First-principles data

crystal	space group	theory	result	experimental value
Ca2Ga2As	P-3m1	DFT (r2SCAN)	ρ 4.20 g/cm3; formation energy with respect to competing phases 49 meV per atom; E_coh 3.41 eV/atom; N(E_F) 0.32 per eV per atom	-
AgCs₂Cl₄	No. 139	r2SCAN+rVV10	ρ 3.89 g/cm3; formation energy with respect to competing phases 23 meV per atom; E_coh 3.08 eV/atom; N(E_F) 0.43 per eV per atom	-
CeCsIO₆	No. 149	r2SCAN+rVV10	ρ 4.58 g/cm3; formation energy with respect to competing phases 149 meV per atom; E_coh 4.35 eV/atom	-
Sn₂Ag₃Sb	No. 194	DFT (r2SCAN)	ρ 8.08 g/cm3; formation energy with respect to competing phases 108 meV per atom; E_coh 2.84 eV/atom; N(E_F) 0.44 per eV per atom	-
indium(II) sulfide	No. 12	rev-vdW-DF2	ρ 5.16 g/cm3	InS (Pnnm): density = 5.18 g/cm³
SrInSn2	P4/mmm	DFT (r2SCAN)	ρ 6.44 g/cm3; formation energy with respect to competing phases 89 meV per atom; E_coh 3.06 eV/atom; N(E_F) 0.56 per eV per atom	-
Sc₂CO	No. 194	DFT (r2SCAN)	ρ 4.03 g/cm3; E_coh 6.65 eV/atom	-
TiBCl	P-3m1	r2SCAN+rVV10	ρ 3.87 g/cm3; formation energy with respect to competing phases 30 meV per atom; E_coh 5.67 eV/atom; N(E_F) 0.24 per eV per atom	-
AcNaS₂	No. 166	DFT (r2SCAN)	ρ 4.75 g/cm3; formation energy with respect to competing phases 8 meV per atom; E_coh 4.73 eV/atom	-
ThGeS	No. 139	r2SCAN+rVV10	ρ 8.37 g/cm3; formation energy with respect to competing phases -103 meV per atom; E_coh 6.11 eV/atom; N(E_F) 0.22 per eV per atom	ThGeS (tetragonal, P4/nmm): density = 8.32 g/cm³ (powder, directly measured density)
NiSrF₆	No. 148	r2SCAN+U	ρ 4.55 g/cm3; formation energy with respect to competing phases -96 meV per atom	-
TlSeCN	No. 129	r2SCAN+rVV10	ρ 5.45 g/cm3; formation energy with respect to competing phases 324 meV per atom; E_coh 4.26 eV/atom	TlSeCN (phase not stated): density = 5.64 g/cm³ (293 K)
Sb₂As₂S₅I₂	No. 5	r2SCAN+rVV10	ρ 4.31 g/cm3; formation energy with respect to competing phases 35 meV per atom; E_coh 2.98 eV/atom	-
cadmium gallium sulfide	No. 164	r2SCAN+rVV10	ρ 4.18 g/cm3; E_coh 3.58 eV/atom	CdGa2S4 (defect chalcopyrite, I-4): density = 4.03 g/cm³
zinc(II) selenocyanate	No. 43	DFT (r2SCAN)	ρ 2.21 g/cm3; formation energy with respect to competing phases 383 meV per atom; E_coh 4.34 eV/atom	-
tantalum(V) oxide	No. 141	DFT (r2SCAN)	ρ 7.60 g/cm3; formation energy with respect to competing phases -109 meV per atom; E_coh 7.39 eV/atom	Ta2O5 (phase not stated): density = 8.24 g/cm³, cohesive energy = 7.16 eV per atom (atomization enthalpy at 298 K, from measured heats, thermochemical cycle)
yttrium tribromide	No. 193	r2SCAN+rVV10	ρ 3.88 g/cm3; formation energy with respect to competing phases 71 meV per atom; E_coh 4.26 eV/atom	YBr3 (FeCl3 type, R-3): density = 3.95 g/cm³; YBr3 (R-3): cohesive energy = 4.12 eV per atom (heats of formation)
BiCrF6	R-3	r2SCAN+U	ρ 6.90 g/cm3; formation energy with respect to competing phases 106 meV per atom	-
rhombohedral K2LiAlF6	R-3m	r2SCAN+rVV10	ρ 3.10 g/cm3; formation energy with respect to competing phases 8 meV per atom; E_coh 4.78 eV/atom	K2LiAlF6 (high-temperature form, P3m1): density = 2.996 g/cm³ (single crystal, directly measured density)
CuYSi	No. 194	DFT (LDA)	ρ 5.70 g/cm3; N(E_F) 0.45 per eV per atom	-
Ti₇C	No. 160	DFT (PBEsol)	ρ 4.69 g/cm3; N(E_F) 0.74 per eV per atom	-
ordered Sr₀.₅Ca₀.₅Hg	No. 225	DFT (PBEsol)	ρ 7.85 g/cm3; N(E_F) 0.63 per eV per atom	-
NbCs₃F₈	No. 121	DFT (r2SCAN)	ρ 4.61 g/cm3; formation energy with respect to competing phases 27 meV per atom; E_coh 4.56 eV/atom	-
GeBrCl	No. 7	optB86b-vdW	ρ 3.72 g/cm3; formation energy with respect to competing phases 29 meV per atom	-